## surface dissociation step CH<sub>3</sub>O* + * → HCHO* + H* on Al/Sc-terminated Al<sub>3</sub>Sc(111)
rev-vdW-DF2 results
remark: this method missed its lab check
activation barrier from the adsorbed reactant: 1.27 eV

## diamond cubic Si (space group Fd-3m), Al on Si's site next to interstitial Fe, charge +1, spin 2, about Cs symmetry, nucleus: Si with 3 Si at 2.35 to 2.36 Å, 1 Al at 2.46 Å and 1 Fe at 2.80 Å, 2.8 Å from the atom with the most spin
r2SCAN on HSE06 geometries results
remark: the isotropic part lacks core polarization
isotropic ²⁹Si hyperfine coupling a: -10.5 MHz
axial ²⁹Si hyperfine coupling b (A∥ = a + 2b): -0.96 MHz

## cubic tungsten (W) (space group Im-3m), S–vacancy complex, S coordination: 9 W, incl. E<sub>f</sub>(vacancy), S source: S<sub>2</sub> gas
r2SCAN results
remark: not checked against measurements
solution energy (without zero-point energy): 2.06 eV
solution energy (with zero-point energy): 2.07 eV

## HfZrO4 (space group Cmmm), Au on Zr's site
r2SCAN with HSE06 band edges results
remark: spin-orbit coupling matters here, and is left out; less sure for a partly filled d or f shell; the host's gap may be too narrow
transition level above valence band (-1/-2): 2.79 eV
transition level below conduction band (-1/-2): 2.50 eV
transition level above valence band (-2/-3): 3.28 eV
transition level below conduction band (-2/-3): 2.02 eV

## amorphous SiO<sub>2</sub> with an OH coverage of 4.1 nm⁻², etch step (*O)3SiF + HF(g) + H2O(g) → (*O)2SiF2 + *OH + H2O(g) (HF breaking the Si-O back bond, with H2O as the proton's relay), initial first coordination shell of one Si: F at 1.58 Å and O at 1.60, 1.61, 1.63 Å, in-plane cell area 1.45 nm²
RPBE//r2SCAN+rVV10 results
remark: not checked against measurements; one patch of a glass that a learned potential made; one site of one small amorphous model; the reference surface relaxed to a lower form; the surface is metastable, as it has a lower form
co-adsorption energy of both molecules before reaction (negative if bound): -0.43 eV
reaction energy (from the separated reactants to the separated products): -1.24 eV
reaction energy (from the separated reactants to the adsorbed products, before desorption): -1.49 eV
desorption energy of the gaseous product: 0.25 eV

## 4H-SiC(0001) with a full monolayer of hydrogen atop the surface silicon atoms, O atom (in OH; bonded to H, and to Si of the surface) of reacted atomic O (turned into OH (with H from the slab, on Si)), adsorbed at an areal density of 1.02/nm²
HSE06 ΔSCF on r2SCAN+rVV10 geometries results
remark: other products may be lower
core-level O 1s binding energy (from the vacuum level of the adsorbate-free surface, calibrated to one measured line): 537.26 eV

## the reaction SiClN(C(CH3)(NCH(CH3)2))(CH(CH3)2)* → SiN(C(CH3)(NCH(CH3)2))(CH(CH3)2)* + Cl* on Co/Si-terminated CoSi(100)
RPBE//rev-vdW-DF2 results
remark: not checked against measurements
reaction energy (each species adsorbed separately): -0.13 eV

## 5-atom Rh cluster on the bare TiC(100) surface, lowest-energy 2D structure, lying flat
r2SCAN+rVV10 results
shortest Rh-Rh distance within the cluster: 2.57 Å
shortest distance to a surface C atom: 1.90 Å
net Bader charge on the cluster: -0.88 e
net Hirshfeld spin moment on the cluster: 2.1 μB
adhesion energy against the free cluster frozen in this shape (positive if bound): 14.13 eV

## (10-11) twin boundary in WC-type MoP
PBEsol results
remark: not checked against measurements
work of separation: 3.64 J/m²

## AlEt3 adsorbed on hydroxylated hexagonal La2O3(0001), with 10.0 OH per nm², not dissociated, surface concentration 0.83E14 cm-2
r2SCAN+rVV10 results
remark: not checked against measurements; one of several forms of this termination; counts from the monomer, though the vapour can be largely dimers; the surface is metastable, as it has a lower form
adsorption energy (negative if bound): -2.46 eV

## (111) face of TiN with a full O adlayer, one-third H-capped, occupying the positions of the missing next N layer, surface O atom (bonded to H, and to C of the adsorbate; donating an H bond to O; 2.0 Å above the adsorbate-free surface's top heavy atom) beside reacted butanal (turned into C4H9O2 (with OH from the slab, on Ti)), adsorbed at an areal density of 1.08/nm²
PBEsol ΔSCF on r2SCAN+rVV10 geometries results
remark: its lab check passed, but had no case like this; an idealized termination; other products may be lower; the hole is probably overscreened in this small cell
core-level O 1s binding energy (from the Fermi level, calibrated to one measured line): 532.93 eV

## splitting of (CH3)2NNH2* into N(CH3)2* and NH2* on the (111) face of iridium with preadsorbed fluorine at 11.6 × 10¹⁴ cm⁻², 1.03 nm² cell
harmonic transition-state theory on rev-vdW-DF2 results
remark: this method missed its lab check on clean surfaces' barriers; any barrier to entering the layer is left out; may be too fast, as any rise to the separated fragments isn't counted
log10 of the reaction probability per collision from the gas (300 °C, if the layer doesn't block it): 0.0